InBF4 (space group R3m) / r²SCAN / formation energy -2.7 eV per atom
SrCa<sub>2</sub>MgSi<sub>2</sub> (strontium calcium magnesium silicide) (space group Pmc2<sub>1</sub>) / r2SCAN+rVV10 / density 2.63 g/cm³ / energy above competing phases 22 meV/atom / cohesive energy 3.49 eV/atom
gold(III) bromide (AuBr<sub>3</sub>) (space group P2<sub>1</sub>/c) / r2SCAN+rVV10 / density 6.02 g/cm³ / energy above competing phases 9 meV/atom / cohesive energy 2.23 eV/atom
LiBeAs (lithium beryllium arsenide) (space group P4/nmm) / r²SCAN / density 3.49 g/cm³ / energy above competing phases -121 meV/atom / cohesive energy 3.33 eV/atom; vs observed: density 3.41 g/cm³ (ZrSiS type, single crystal)
NaPtP (sodium platinum phosphide) (space group P-6m2) / r²SCAN / formation energy -0.6 eV per atom
Cu<sub>3</sub>SeTe<sub>2</sub> (space group Pmmn) / r2SCAN+rVV10 / density 6.84 g/cm³ / energy above competing phases 11 meV/atom / cohesive energy 3.45 eV/atom / states at Fermi level 0.46 per eV per atom
ferruccite (NaBF4) (space group Cmcm) / PBEsol / density 2.50 g/cm³; vs observed: density 2.47 g/cm³ (orthorhombic, 293 K)
F<sub>4</sub>LiOTa (space group P1) / GW (G0W0@r2SCAN) / computed band gap 7.7 eV